First-principles data

DFT-r2SCAN run on PbB4O7 in Pmn21 finished: hole effective mass in the heaviest direction = 2.46 m₀, energy separation between the highest and second-highest valence bands at the VBM k-point = 0.40 eV, smallest splitting between the lowest and next conduction bands near the conduction band minimum = 0.79 eV, closest approach in energy of the top valence band to the next lower band around the VBM = 0.19 eV, energy of the lowest opposite-spin conduction state above the conduction band minimum = 0.00 eV, abs(E_v↑ − E_v↓) = 0.00 eV
DFT-r2SCAN run on Ba1 La1 Sb1 Se1 in No. 216 finished: hole effective mass in the heaviest direction = 0.86 m₀, energy separation between the highest and second-highest valence bands at the VBM k-point = 0.00 eV, smallest splitting between the lowest and next conduction bands near the conduction band minimum = 0.00 eV, closest approach in energy of the top valence band to the next lower band around the VBM = 0.00 eV, heaviest directional mass among electrons and holes = 0.86 m₀
r2SCAN+rVV10 run on KGeP in P63mc finished: hole effective mass in the heaviest direction = 2.24 m₀, energy separation between the highest and second-highest valence bands at the VBM k-point = 1.08 eV, smallest splitting between the lowest and next conduction bands near the conduction band minimum = 0.23 eV, closest approach in energy of the top valence band to the next lower band around the VBM = 0.98 eV, average effective mass of the heavier carrier = 0.43 m₀, e–h directional contrast = 30.4
r2SCAN+rVV10 run on MgGeAs2 in I-42d finished: hole effective mass in the heaviest direction = 0.51 m₀, energy separation between the highest and second-highest valence bands at the VBM k-point = 0.23 eV, smallest splitting between the lowest and next conduction bands near the conduction band minimum = 0.23 eV, closest approach in energy of the top valence band to the next lower band around the VBM = 0.17 eV, average effective mass of the heavier carrier = 0.36 m₀
r2SCAN+rVV10 run on vacancy-ordered double perovskite rubidium hafnium chloride finished: hole effective mass in the heaviest direction = 1.99 m₀, energy separation between the highest and second-highest valence bands at the VBM k-point = 0.00 eV, smallest splitting between the lowest and next conduction bands near the conduction band minimum = 0.00 eV, closest approach in energy of the top valence band to the next lower band around the VBM = 0.00 eV, average effective mass of the heavier carrier = 2.02 m₀, mean effective mass ratio max(m_e*, m_h*)/min(m_e*, m_h*) = 1.02
r2SCAN+rVV10 run on PtRhSBr5 in P-1 finished: hole effective mass in the heaviest direction = 3.85 m₀, energy separation between the highest and second-highest valence bands at the VBM k-point = 0.27 eV, smallest splitting between the lowest and next conduction bands near the conduction band minimum = 0.21 eV, closest approach in energy of the top valence band to the next lower band around the VBM = 0.09 eV, conduction-band effective mass in the lightest intralayer direction = 0.69 m₀, in-plane electron mass anisotropy m*_max/m*_min = 18.7
r2SCAN+rVV10 run on Rb2 Se2 Te1 in No. 36 finished: hole effective mass in the heaviest direction = 2.03 m₀, energy separation between the highest and second-highest valence bands at the VBM k-point = 0.55 eV, smallest splitting between the lowest and next conduction bands near the conduction band minimum = 0.31 eV, closest approach in energy of the top valence band to the next lower band around the VBM = 0.27 eV
DFT-r2SCAN run on P-gold monobromide finished: hole effective mass in the heaviest direction = 17.94 m₀, energy separation between the highest and second-highest valence bands at the VBM k-point = 0.00 eV, smallest splitting between the lowest and next conduction bands near the conduction band minimum = 0.89 eV, closest approach in energy of the top valence band to the next lower band around the VBM = 0.00 eV, r²SCAN mean in-plane hole mass = 0.45 m₀
DFT-r2SCAN run on Sr2CdSi2O7 in P-421m finished: hole effective mass in the heaviest direction = 8.12 m₀, energy separation between the highest and second-highest valence bands at the VBM k-point = 0.11 eV, smallest splitting between the lowest and next conduction bands near the conduction band minimum = 1.94 eV, closest approach in energy of the top valence band to the next lower band around the VBM = 0.00 eV, energy of the lowest opposite-spin conduction state above the conduction band minimum = 0.00 eV, abs(E_v↑ − E_v↓) = 0.00 eV
DFT-r2SCAN run on Te2S in C2 finished: hole effective mass in the heaviest direction = 1.86 m₀, energy separation between the highest and second-highest valence bands at the VBM k-point = 1.09 eV, smallest splitting between the lowest and next conduction bands near the conduction band minimum = 0.41 eV, closest approach in energy of the top valence band to the next lower band around the VBM = 0.24 eV, valence-band complexity factor = 12.0
DFT-r2SCAN run on O3-type NaCrS2 in R-3m finished: hole effective mass in the heaviest direction = 8.52 m₀, energy separation between the highest and second-highest valence bands at the VBM k-point = 0.08 eV, smallest splitting between the lowest and next conduction bands near the conduction band minimum = 0.71 eV, closest approach in energy of the top valence band to the next lower band around the VBM = 0.00 eV
r2SCAN+rVV10 run on cubic cesium silver antimony bromide finished: hole effective mass in the heaviest direction = 0.36 m₀, energy separation between the highest and second-highest valence bands at the VBM k-point = 1.18 eV, smallest splitting between the lowest and next conduction bands near the conduction band minimum = 2.17 eV, closest approach in energy of the top valence band to the next lower band around the VBM = 1.08 eV, heaviest directional mass among electrons and holes = 0.36 m₀, greater of the density-of-states masses m_de and m_dh = 1.01 m₀
DFT-r2SCAN run on Al2 Hg1 S4 in No. 227 finished: hole effective mass in the heaviest direction = 0.70 m₀, energy separation between the highest and second-highest valence bands at the VBM k-point = 0.00 eV, minimum direct CB1–CB2 splitting near the CBM = 0.37 eV, closest approach in energy of the top valence band to the next lower band around the VBM = 0.00 eV, energy of the lowest opposite-spin conduction state above the conduction band minimum = 0.00 eV, abs(E_v↑ − E_v↓) = 0.00 eV
DFT-r2SCAN run on tetragonal barium peroxide finished: hole effective mass in the heaviest direction = 5.81 m₀, energy separation between the highest and second-highest valence bands at the VBM k-point = 0.00 eV, smallest splitting between the lowest and next conduction bands near the conduction band minimum = 1.69 eV, closest approach in energy of the top valence band to the next lower band around the VBM = 0.00 eV, average effective mass of the heavier carrier = 2.94 m₀, mean effective mass ratio max(m_e*, m_h*)/min(m_e*, m_h*) = 5.12
DFT-r2SCAN run on Pd1 S4 Zr2 in No. 6 finished: hole effective mass in the heaviest direction = 2.11 m₀, energy separation between the highest and second-highest valence bands at the VBM k-point = 0.11 eV, smallest splitting between the lowest and next conduction bands near the conduction band minimum = 0.29 eV, closest approach in energy of the top valence band to the next lower band around the VBM = 0.10 eV, r2SCAN mean effective mass m* of the heavier carrier type = 0.83 m₀, contrast in directionality between electrons and holes from r²SCAN = 8.4
a calculation of effective masses (r2SCAN on HSE06's structure, without spin-orbit coupling) run on tetragonal PTO in No. 99 finished: hole effective mass in the heaviest direction = 1.04 m₀, energy separation between the highest and second-highest valence bands at the VBM k-point = 2.45 eV, smallest splitting between the lowest and next conduction bands near the conduction band minimum = 0.88 eV, closest approach in energy of the top valence band to the next lower band around the VBM = 2.17 eV